| Compound | Space group | System | Functional | Result |
|---|---|---|---|---|
| Ag2MgSe4Si | I-4 | in the unit cell of MgAg2SiS4 | DFT (PBEsol) | lowest ω_opt(Γ) (< 0 if imaginary) -53.01 cm⁻¹; average high-frequency dielectric constant 7.598; long-wavelength refractive index n∞ averaged over polarisation directions 2.756; signed birefringence (nε − nω) -0.081 |
| Au3InSc4 | R-3m | pressurized to 3 GPa | DFT (r2SCAN) | lowest ω_opt(Γ) (< 0 if imaginary) 24.48 cm⁻¹ |
| LiAgGa2S4 | I-42m | - | PET-MAD-S 1.6 (machine-learned potential) | lowest ω_opt(Γ) (< 0 if imaginary) 63.18 cm⁻¹ |
| Al3Rh2Ru | P4/mmm | - | PET-OMat-S (machine-learned potential) | lowest ω_opt(Γ) (< 0 if imaginary) 114.2 cm⁻¹ |
| STe4Zn5 | Imm2 | - | DFT (PBEsol) | lowest ω_opt(Γ) (< 0 if imaginary) 43.41 cm⁻¹ |
| Al3AsGaP3 | Pm | - | hybrid DFT (HSE06) | lowest ω_opt(Γ) (< 0 if imaginary) 84.22 cm⁻¹ |
| Bi2BrISe2 | Pm | uniaxial strain ∥ [001]: +1.6% | DFT-LDA | lowest ω_opt(Γ) (< 0 if imaginary) 40.18 cm⁻¹ |
| GaPd4 | Cmmm | - | hybrid DFT (HSE06) | lowest ω_opt(Γ) (< 0 if imaginary) 102.1 cm⁻¹ |